{"formula": "Ru6ScP4", "sg": "#187", "xc": "DFT (r2SCAN)", "average DOS within approximately ±0.4 eV of the Fermi level [states/eV per atom]": 0.435}
{"formula": "SnCo2Mn", "sg": "#225", "case": "point defect Bi_{Sn}, 1 in 8", "xc": "AM05", "average DOS within approximately ±0.4 eV of the Fermi level [states/eV per atom]": 0.485, "spin polarization P close to the Fermi level [%]": 31.67, "maximum site-projected spin moment [Bohr magnetons]": 3.203}
{"formula": "Pt2Nb", "sg": "#71", "case": "point defect Au_{Pt}, 1 in 18", "xc": "r2SCAN+rVV10", "average DOS within approximately ±0.4 eV of the Fermi level [states/eV per atom]": 0.519}
{"formula": "Nb3Sc2C4", "sg": "#12", "xc": "MS1", "average DOS within approximately ±0.4 eV of the Fermi level [states/eV per atom]": 0.319}